transition-state theory on rev-vdW-DF2//r2SCAN+rVV10 gives the reaction RuCpEt(CO)2 → Ru(C5H5)Et(CO)* + CO (RuCpEt(CO)2 = dicarbonyl(cyclopentadienyl)(ethyl)ruthenium) at a full inhibitor layer of acetylacetone (enol) (bound by Hacac + NH2* → C5H7O2* + NH3; 3.4 per nm²) on amorphous Si$_3$N$_4$ film surface with NH$_2$ and NH site densities of 4.3 and 4.3 nm⁻², respectively (10 Pa gas pressure, 1.16 nm² cell) (remark: not checked against measurements; a structure isn't fully relaxed; from a constrained structure, not a true saddle; its edge-sharing tetrahedra may be unusually reactive; one patch of a glass that a learned potential made; the slab has a lower form; with estimated vibrations) a log10 of the first-order rate constant for reaction of the adsorbed species, in s⁻¹, at 250 °C of -60.4.

transition-state theory on optB88-vdW//r2SCAN+rVV10 predicts that the reaction Mo(CO)6 → Mo(CO)5* + CO at a full inhibitor layer of benzotriazole (bound by benzotriazole + OH* → C6H4N3* + H2O; 3.6 per nm²) on a-Al$_2$O$_3$ (7.2 OH/nm²) (10 Pa gas pressure, 1.11 nm² cell) (remark: not checked against measurements; from a constrained structure, not a true saddle; one patch of a glass that a learned potential made; the slab has a lower form; with estimated vibrations) has a log10 of the first-order rate constant for reaction of the adsorbed species, in s⁻¹, at 250 °C of -46.5.

transition-state theory on ωB97M-V//r2SCAN+rVV10 gives the reaction C-H* + RuO4 → C-(RuO4·H)* at a full inhibitor layer of HCOOH (bound by HCOOH + OH* → CHO2* + H2O; 1.4 per nm²), less one molecule per cell, on methylated amorphous SiO2 (a model of SiOCH), with 2.8 Si-CH3 and 1.4 OH per nm² (1.45 nm² cell, gas at 10 Pa) (remark: not checked against measurements; its electronic state is in doubt; one patch of a glass that a learned potential made; the slab may have a lower form; with estimated vibrations) a log10 of the first-order rate constant for reaction of the adsorbed species, in s⁻¹, at 250 °C of -0.5.

transition-state theory on optB88-vdW//r2SCAN+rVV10 gives the reaction AlMe3 → AlMe2* + Me* (AlMe3 = trimethylaluminium) on a-HfO$_2$ (6.7 OH/nm²) (10 Pa gas pressure, 1.19 nm² cell) (remark: r2SCAN+rVV10 missed its lab check on sticking probabilities; one patch of a glass that a learned potential made; with estimated vibrations) a log10 of the first-order rate constant for reaction of the adsorbed species, in s⁻¹, at 250 °C of 6.9.